crystal  space group  case  method  remark  result
thermal ALD of Mo on Mo(110) from MoI4, then NH3, then H2  -  doses: 10 Pa for 2 s then 100 Pa for 10 s then 100 Pa for 10 s, with 5 s purges  a mean-field microkinetic model on rev-vdW-DF2 (worse than guessing on published processes)  this model missed its lab check; no growth of Mo, with solid MoN favoured; that may be false, as this functional puts deposition too far uphill  net areal density of Mo atoms added per cycle at 100 °C 0.00 atoms/nm²; net areal density of Mo atoms added per cycle at 200 °C 0.022 atoms/nm²
monoclinic HfO2  P21/c  Ni migration by the interstitial mechanism, path: the lowest for long-range travel within one plane, charge 0  PBEsol  not checked against measurements  migration energy ΔEm 1.88 eV; ΔVm (> 0 if the migration barrier rises under compression) 7.8 Å³; strain derivative of the migration barrier for biaxial strain in the (001) plane (tensile positive) -118 meV/%; change in migration barrier per unit tensile strain, uniaxial stress along [100] -64 meV/%
clean tungsten (110) surface  -  reaction SiH3(NiPr2) → SiH2(NiPr2)* + H* (SiH3(NiPr2) = (diisopropylamino)silane) at a full inhibitor layer of butanethiol (bound by BuSH → C4H9* + S* + ½ H2; 2.7 per nm²), less one molecule per cell,, 1.48 nm² supercell, gas pressure 10 Pa  transition-state theory on r2SCAN+rVV10  not checked against measurements; from a constrained structure, not a true saddle; with estimated vibrations  log10 A (s⁻¹), reaction from the adsorbed state, 250 °C 13.1; decadic logarithm of the rate coefficient in s⁻¹ for reaction out of the adsorbed state at 250 °C 11.7
reaction chain-C6* → CCCCC* + C* on Al/Co-terminated CoAl(110)  -  chain-C6: a chain of bare carbon atoms  harmonic transition-state theory on RPBE//rev-vdW-DF2  -  log10 k_fwd (s⁻¹) at 200 °C -6.3; log10 k_fwd (s⁻¹) at 300 °C -3.1; log10 k_fwd (s⁻¹) at 400 °C -0.8; log₁₀(k_−1/s⁻¹), reverse step, per site with θ = 1 for each reacting adsorbate, T = 300 °C 1.5
gaseous Ga2(C12H18N2O2)(Me)4 (C12H18N2O2 has SMILES CC([O-])=CC(C)=NCCN=C(C)C=C(C)[O-])  -  from the crystal with space group P-1, 1 formula unit per primitive cell, hypothetical packing copied from the Al analogue  rev-vdW-DF2  -  dipole moment 1.75 D; lowest harmonic vibrational wavenumber 23 cm⁻¹; d_avg(Ga–O) 1.954 Å; d_avg(Ga–N) 2.018 Å; d_avg(Ga–C) 1.972 Å
O in place of N at the 180° domain wall on (21-30) in wurtzite AlN  -  an IDB* with a kink every 2½ cells, whose step moves those kinks, charge +1, one defect per 123 Å² of wall  PBEsol on r2SCAN+rVV10 geometries  not checked against measurements  ΔE‡ for motion of the undefected domain wall, same area of wall 1.397 eV
InGaZnO4  P2/m  hafnium-vacancy pair (Hf_In–V_O), cation-ordered model, In site with 6 nearest-neighbour O averaging 2.19 Å, O site with 1 Ga and 3 In nearest neighbours averaging 2.15 Å, net spin moment 1 μB for charge +2 and 0 μB for charge +1, metastable structure for charge +1  HSE06 + one-dimensional multiphonon theory  one charge is never the lowest (negative U); the pair isn't bound at some charges; from an extrapolated curve; near or past the s-wave limit, so it only shows fast capture; such values missed their lab check badly, and real capture can be far faster  σn (direct multiphonon, 300 K, q = +2) 1.4e-12 cm²; σn (direct multiphonon, 150 K, q = +2) 1.6e-12 cm²; σn (direct multiphonon, 450 K, q = +2) 1.2e-12 cm²; electron capture coefficient Cn at 300 K by direct multiphonon capture, initial charge state +2 3.3e-05 cm³/s; activation energy of the electron capture cross-section near 300 K, charge state +2 -0.01 eV
gas-phase reaction Zn(C2H5)(acac) → ZnH(acac) + C2H4  -  acac: acetylacetonate  PBE0-D3(BJ)  the same calculation in ωB97M-V missed its lab check  reaction enthalpy at 298 K 110.9 kJ mol⁻¹; entropy of reaction at 298 K and 1 bar 143 J/(mol K)
TiN (100), bare  -  reaction [C4H3S]* + Ru(tmm)(CO)3 → [C4H3S]Ru(tmm)(CO)2* + CO (Ru(tmm)(CO)3 = tricarbonyl(trimethylenemethane)ruthenium) at a full inhibitor layer of thiophene (bound by thiophene → C4H3S* + ½ H2; 3.9 per nm²), 1.78 nm² supercell, gas pressure 10 Pa  transition-state theory on r2SCAN+rVV10  not checked against measurements; with estimated vibrations  lg(r_net / s⁻¹) per site, competing pathways excluded, T = 150 °C -15.2; lg(r_net / s⁻¹) per site, competing pathways excluded, T = 250 °C -12.8; lg(r_net / s⁻¹) per site, competing pathways excluded, T = 350 °C -11.1
otherwise H-saturated Si(001)(2×1) containing rebonded SB steps  -  reaction PCl3(g) → PCl2* + Cl* (dissociative adsorption) at two neighbouring rebonded atoms at a step's foot (bare Si and bare Si), 4.73 nm² surface cell  ωB97M-V//r2SCAN+rVV10  not checked against measurements  adsorption energy before reaction, E(adsorbed) − E(separated) -1.68 eV; reaction energy with the separated reactants as the zero of energy, to the product -3.84 eV
one Cu atom on free-standing pristine hexagonal bilayer SiO2  -  at the transition state for passing through  r2SCAN+rVV10  -  deformation energy of the sheet 0.04 eV
formation of Si(OH)3(ONH2) and SiH3(NHSiH3) from NH2OH and Si(OH)3(N(SiH3)2) in an aqueous medium  -  purely implicit solvation in pure water, undissociated molecules at 1 M  ωB97M-V/C-PCM//B3LYP-D4  checked against only a few measurements  ΔrG(25 °C) -25.2 kJ mol⁻¹
peroxide defect formed by hole self-trapping (charge state +2) in amorphous In-Ga-Zn-O (In:Ga:Zn = 1:1:2)  -  within a few Å of an O site at EV, initially d(O–Zn) = 1.82, 1.91 Å and d(O–In) = 2.14 Å  HSE06 (relaxed in HSE06)  a learned potential made the glass; not checked against measurements, and a related check on crystals missed; one site in one model; its electronic state is unsure  defect correlation energy U_eff -0.32 eV
gaseous Cu(acac)(NCMe)  -  name: (acetonitrile)(acetylacetonato)copper  binary-encounter-Bethe (BEB) theory on Hartree-Fock orbitals with an ωB97M-V threshold  not checked against measurements; its ionization threshold is unsure; Hartree-Fock's electronic state may differ from DFT's  maximum total ionisation cross section by electron impact 23.2 Å²; electron energy at the ionization cross section maximum 88 eV
polar orthorhombic (Pca21) Hf0.5Zr0.5O2 with Ge on 6.25% of the cation sites  -  (111) film at -1% biaxial strain, one quasi-random Hf15Zr15Ge2O64 cell, uniform polarization reversal with oxygen crossing the cation planes, through Pbcm  r2SCAN  not checked against measurements  switching barrier Eb 167.3 meV per formula unit; reaction energy of polarization switching, E_final − E_initial, without dopant rearrangement -4.1 meV per formula unit; half of the polarisation reversal 2P_s along the c-axis 78.1 μC/cm2
h-BN-like GaN with 16.7% La substitution on the cation sublattice, layers constrained to be planar  -  epitaxially strained to the (0001) plane of the wurtzite phase at +3% biaxial strain, single Ga40La8N48 SQS  PBEsol  not checked against measurements  energy relative to the wz film 336.0 meV per formula unit
the reaction CHNH* → HCN* + H* on Si/Ti-terminated Ti5Si3(0001)  -  -  RPBE//rev-vdW-DF2  not checked against measurements; its magnetic state may differ from rev-vdW-DF2's; the program warned about an electronic state  surface reaction energy ΔE, each adsorbate in its own cell -1.61 eV
hydroxylated m-ZrO2(-111) (4.5 μ-OH per nm²)  -  band of the antisymmetric C-H stretch of CH3 bonded to Si (6 modes per cell) at the reacting site after the step O-H* + SiMe3(NMe2) → O-SiMe3* + HNMe2, cell area 1.3 nm²  r2SCAN+rVV10  the product may have lower forms  average length of the bonds undergoing the stretching vibration 1.095 Å; Cartesian IFC between the bonded atoms in the bond direction 29.9 eV/Å²
gaseous SbOBr2  -  name: dibromooxoantimony  ωB97X-D3(BJ)  -  zero-point energy 0.092 eV
Sb segregated to a substitutional site at the Σ5 (310)[001] STGB in fcc Cu  -  one Sb atom per 0.20 nm² of GB area, tension normal to the GB at 0 K, lateral lattice parameters fixed, 40-site bicrystal, minimum width 3.6 Å, GB spacing 12 Å  PBEsol  not checked against measurements; usually a few % past an instability  theoretical strength σth (maximum normal stress in tension) 14.6 GPa
CoSi  P2_13  suspended 0.59 nm diameter [111]-oriented nanowire, 20 atoms per unit cell, composition Co10Si10, T = 300 K, transport along the wire axis  r2SCAN  not checked against measurements; a lower magnetic state may have been missed; magnetic here, unlike the bulk, perhaps spuriously  conductance in the ballistic limit (Fermi energy shifted by -0.2 eV) 2.09 G₀; conductance in the ballistic limit (Fermi energy shifted by -0.1 eV) 0.977 G₀; conductance in the ballistic limit (Fermi energy shifted by +0.1 eV) 0.920 G₀; conductance in the ballistic limit (Fermi energy shifted by +0.2 eV) 0.448 G₀
a-TiO2 slab with 4.1 surface OH per nm²  -  tetrakis(dimethylamido)titanium adsorbed on a full inhibitor layer of butanethiol (bound by BuSH + OH* → C4H9S* + H2O; 2.7 per nm²), 1.46 nm² supercell, gas pressure 10 Pa  transition-state theory on rev-vdW-DF2//r2SCAN+rVV10  not checked against measurements; one patch of a glass that a learned potential made; with estimated vibrations  log10 of the equilibrium fractional coverage by the intact molecule at 250 °C, ignoring reactions -9.3
β-SiC  -  iron substituting for carbon, charge-neutral defect, Fe relaxed from the lattice site to an interstitial-like position next to a vacancy  PBEsol (partly with r2SCAN force constants) + T-matrix and Boltzmann transport  the same calculation in r2SCAN missed its lab check; may not be converged in the phonon mesh; from a small supercell, whose images affect the defect strongly; rough, as a distortion around the defect is nearly unstable  n_defect for a 10% reduction in κL at 300 K 3e+18 per cm³; n_defect for a 50% reduction in κL at 300 K 3.6e+19 per cm³
NO adlayer on the Al-terminated RuAl(100) surface  -  surface cell area 1.07 nm²  RPBE//rev-vdW-DF2  not checked against measurements; the surface itself rearranges; at best metastable in rev-vdW-DF2; the program warned about an electronic state  integral adsorption energy per adsorbate at 12.1 nm⁻² (negative if bound) -1.53 eV